Simulation summary

- HfTi3Si3Ge [Pm]: r²SCAN mean distance between the hafnium site and the 7 closest atoms 2.713 Å